Simulation summary

GGA-PBEsol gives a (010)-oriented film of MgTiAu₄ (~9 Å slab cut parallel to {001} of the tetragonal parent structure, with Hg occupying the outermost Au sites) an E_vac − E_F of 4.54 eV.
OFR2 predicts that the (11-20) surface of V2Ru (P-3m1) (8.4 Å film) has an E_vac − E_F of 4.68 eV.
r²SCAN predicts that a (101̄1)-oriented rhombohedral Cr₂Pd₂C surface (R3̄m, rhombohedral) (4.8 Å slab) (remark: doubtful) has an E_vac − E_F of 4.40 eV.
r²SCAN predicts that a (101)-oriented tetragonal Ta₅Nb₄Pd surface (P4/mmm, tetragonal) (12.8 Å slab) has an E_vac − E_F of 3.54 eV.